Simulation summary

compound	method	remark	result
individual C atom on the (110) surface of Ta	GGA-PBEsol	the same calculation in r2SCAN+rVV10 missed its lab check on barriers; the saddle lies beneath the surface	hopping barrier along the easiest diffusion direction 1.663 eV
Cu monomer on Ru(0001) with a quarter of the first-layer atoms replaced by Sb	GGA-PBEsol	not checked against measurements; the added element's arrangement is assumed	hopping barrier along the easiest diffusion direction 0.580 eV; E_exch, barrier for swapping with a top-layer atom 1.050 eV
isolated Ir atom on Mo(110) with a (2×1) O superstructure (1/2 ML, triply coordinated hollow sites)	rev-vdW-DF2	the same calculation in r2SCAN+rVV10 missed its lab check on barriers; the adatom is metastable, as it's lower once it enters or rearranges the surface	hopping barrier along the easiest diffusion direction 1.004 eV; adatom migration barrier for hopping in the second most favourable direction 1.591 eV
Mo monomer on Cu(111) with a quarter of the first-layer atoms replaced by Si	r2SCAN+rVV10	not checked against measurements; functionals disagree on its spin; the added element's arrangement is assumed	hopping barrier along the easiest diffusion direction 0.326 eV
isolated Ru adatom on a pseudomorphic Rh monolayer on Ir(111)	GGA-PBEsol	not checked against measurements; the added element's arrangement is assumed	hopping barrier along the easiest diffusion direction 0.249 eV
Cl_1 on clean TiN(100)	RPBE	the same calculation in r2SCAN+rVV10 missed its lab check on barriers; the program warned about an electronic state	hopping barrier along the easiest diffusion direction 0.369 eV
a single Rh adatom on Rh(111) with Ge in a quarter of its top layer	RPBE	not checked against measurements; the added element's arrangement is assumed	hopping barrier along the easiest diffusion direction 0.581 eV; E_exch, barrier for swapping with a top-layer atom 0.982 eV
a single Nb adatom on two layers of pseudomorphic Nb on W(110)	r2SCAN+rVV10	not checked against measurements; functionals disagree on its spin; the added element's arrangement is assumed	hopping barrier along the easiest diffusion direction 0.157 eV